First-principles data

When the O atom (of those within 4 Å) whose 1s level changes most at an O vacancy holding one H (charge +1) in low-density non-crystalline InGaZnO4 (mass density 4.75 g/cm³) is calculated with LAK on r2SCAN geometries (remark: such values missed their lab check; a learned potential made the glass; some sites include a lasting rearrangement of the glass), the size of the quadrupole coupling C_Q of ¹⁷O (mean over 23 sites) is 3.67 MHz, the size of the quadrupole coupling C_Q of ¹⁷O (lowest of 23 sites) is 1.55 MHz, the size of the quadrupole coupling C_Q of ¹⁷O (highest of 23 sites) is 5.55 MHz, the scatter (1σ) of the size of the quadrupole coupling C_Q of ¹⁷O (over 23 sites) is 1.33 MHz, the size of the quadrupole coupling C_Q of ¹⁷O (mean over the 3 sites where it's bonded to 2 In and 1 Ga) is 5.06 MHz and the size of the quadrupole coupling C_Q of ¹⁷O (mean over the 3 sites where it's bonded to 2 In, 1 Ga and 1 Zn) is 2.74 MHz.